When a Mn dopant on a Ga site next to a Sc dopant on a Ga site in wurtzite gallium nitride (P6_3mc) (charge +2, spin 1, about Cs symmetry, nucleus: Mn with 4 N at 1.78 to 1.81 Å, part of the defect and with the most spin) is calculated with r2SCAN on HSE06 geometries (remark: not checked against measurements), the ⁵⁵Mn quadrupole coupling constant C_Q is 8.07 MHz. When a vacancy of Mo beside O on Te's site in free-standing monolayer 2H-MoTe2 is calculated with HSE06 hybrid DFT (remark: not checked against measurements), the formation energy when neutral (from O2 gas, bcc Mo and solid Te) is 2.49 eV. When an individual Co adatom on the TiN(111) slab whose next-layer N sites are saturated with adsorbed NH is calculated with r2SCAN+rVV10 (remark: this method missed its lab check on metal adatoms; an idealized termination; one such structure, met by chance), the adsorption energy from the isolated gas-phase atom, surface-incorporated or rearranged configuration is -3.290 eV. We ran r2SCAN ΔSCF on HSE06 geometries on a Ga atom (bonded to 5 O at 1.85 to 2.20 Å; 3.3 Å from the defect's centre; 4.1 Å into the amorphous InGaZnO4 from the interface) at interstitial H (charge +1; 6.8 Å into the amorphous InGaZnO4 from the interface) in a stack of amorphous HfO2 on amorphous InGaZnO4 (remark: atoms' shifts narrowly missed their lab check; one small model of the interface) and found that its Ga 2p XPS peak shift toward higher binding energy from the average position inside the amorphous InGaZnO4 before the defect is introduced is 0.58 eV. We ran r2SCAN meta-GGA on He in an interstitial position in TiAlN2 (I4_1/amd) (most stable site, He next to 2 Ti and 4 N and 2 Al, He taken from He gas) (remark: not checked against measurements) and found that its heat of solution without zero-point correction is 5.19 eV and its heat of solution with zero-point correction is 5.36 eV. We ran r2SCAN+rVV10 on the reaction AsH3(g) → AsH2* + H* (dissociative adsorption; AsH2 goes to the Ga atom and H to the As atom) at two bonded surface atoms (bare Ga and bare As) on clean In0.5Ga0.5As(110) surface (1.46 nm² cell) (remark: one random arrangement of the alloy) and found that its zero-point correction to E_a from the adsorbed state is -0.10 eV, its ΔE_ZPE of the TS with respect to the separated reactants is -0.05 eV, its ZPE(adsorbed state before reaction) − ZPE(separated reactants) is 0.05 eV and its ZPE(product) − ZPE(separated reactants) is 0.01 eV. We ran ωB97M-V/SMD//B3LYP-D4 on the second intermediate in the aqueous cleavage of the Ge-O bond of Ge(OH)3-OSiH3 (a cluster model of SiGe's oxide) by HF (2 further explicit waters, etchant at 1 mol/L, associative path; at this point: adduct) and found that its WBI of the Ge–O bond to the leaving group is 0.39, its charge of the central Ge in Knizia's intrinsic atomic orbital scheme is 1.78 e, its IAO atomic charge on the departing O atom is -0.84 e and its Ge-F WBO (newly formed bond) is 0.52. When Co_1 on Ru(10-10) is calculated with DFT (PBEsol), the nearest-neighbor Ru distance at the lowest-energy site is 2.42 Å, the adsorption height at the most stable site, measured from the clean surface's topmost atom is 1.33 Å, the q_Bader at the most stable adsorption site is 0.14 e and the absolute value of the Hirshfeld-projected spin moment on the adatom, most stable site is 1.67 μB. When Zn on Zr's site in monoclinic ZrO2 (P21/c) (net spin 1 μB at charge -1 and 0 μB at charge -2) is calculated with DD-r2SCAN (remark: one charge is never the lowest (negative U)), the mass-weighted structural difference ΔQ = (Σ m_i ΔR_i²)^½ between charge states -1 and -2 is 3.07 amu^½ Å and the largest shift in atomic position between the relaxed -1 and -2 charge states is 0.24 Å. When interstitial Fe in Ta (Im-3m) is calculated with r2SCAN meta-GGA, the partial charge on iron from Bader analysis is -1.24 e, the Fe magnetic moment is 0 μB, the relaxation volume ΔV_rel is 16.2 Å³ and the nearest Fe–Ta separation is 2.18 Å. When Zn on B's site in BN (F-43m) (net spin 2 μB at charge +1 and 1 μB at charge 0) is calculated with HSE06 hybrid DFT, the (+1/0) CTL above the VBM is 0.15 eV and the (+1/0) CTL below the CBM is 5.64 eV. We ran HSE06 on r2SCAN geometries on an H atom (neighbours Zn at 1.55 Å (which has 3 O); nearest O at 2.56 and 2.77 Å) at interstitial H (charge -1; as H on metal; nearest metals Zn at 1.6 Å, Ga at 2.9 Å, Zn at 3.0 Å, Zn at 3.2 Å and Ga at 3.4 Å) in amorphous oxide of Ga and Zn in the atomic ratio 1:2 (remark: such values missed their lab check, which had only other elements; a learned potential made the glass; usually not the lowest form at this charge) and found that its C_Q(²H) is 0.072 MHz and its asymmetry parameter of the nuclear quadrupole interaction is 0.01.